First-principles data

With PBEsol on r2SCAN geometries, we obtain for Co interstitial in a-SnO₂ (net charge +2, mean of the cells) (remark: not checked against measurements; a learned potential made the glass; an electronic state is unsure; a lower path may be missing) a ΔE‡ for 10 Å migration from the lowest-energy site of 2.43 eV.